Computed values

With HSE06@PBE, we obtain for AlN (space group F-43m) a theoretical band gap of 4.59 eV. Experiment gives it a band gap of 5.34 eV (zincblende).